Calculations on SiHCH₃ adsorbed on the Si-terminated HfSi(210) surface (b < c < a) with rev-vdW-DF2 yield a d_min(Si_ads-Si_surf) of 2.42 Å, a closest Si(ads)–Hf(surf) contact of 2.65 Å, a closest H(ads)–Hf(surf) contact of 2.07 Å, a r(C–H) within the adsorbate of 1.10 Å, a r(C–Si) within the adsorbate of 1.89 Å and a r(Si–H) within the adsorbate of 1.61 Å. Calculations on SiHCl₂ on Me-amd-precovered Ni/Si-terminated NiSi(111) (1.9 Me-amd/nm²) (1.54 nm² cell, Me-amd: N,N'-dimethylacetamidinate) with rev-vdW-DF2 (remark: the layer rearranges into a higher form than its reference, and a lower one may exist; the search may have missed a lower arrangement of the layer) yield a d_min(Si_ads-Si_surf) of 2.34 Å, a length of the longest Cl-Si bond within the adsorbed species of 2.12 Å and a r(Si–H) within the adsorbate of 1.49 Å. Calculations on SiF₂ adsorbate on the Si-terminated (021) surface of ZrSi₂ (axis setting c < a < b) with rev-vdW-DF2 yield a d_min(Si_ads-Si_surf) of 2.40 Å, a closest Si(ads)–Zr(surf) contact of 3.34 Å and a r(F–Si) within the adsorbate of 1.62 Å. Calculations on SiHCl₂ on Si-terminated NiSi₂(111) with 1.7 preadsorbed PF₃ per nm² (1.15 nm² surface supercell) with rev-vdW-DF2 (remark: an adsorbed state may be short-lived) yield a d_min(Si_ads-Si_surf) of 2.34 Å, a r(Cl–Si) within the adsorbate of 2.08 Å and a r(Si–H) within the adsorbate of 1.49 Å. Calculations on SiH3SiHSiH3 adsorbed on Si-terminated tetragonal MoSi2(112) precovered with 8.1 Cl per nm² (1.24 nm² cell) with rev-vdW-DF2 (remark: the surface itself rearranges; the layer rearranges into a higher form than its reference, and a lower one may exist; the layer has a lower arrangement that the search missed; may include a further rebuilding of the surface) yield a d_min(Si_ads-Si_surf) of 2.38 Å, a length of the longest Si-H bond within the adsorbed species of 1.50 Å and a r(Si–Si) within the adsorbate of 2.36 Å.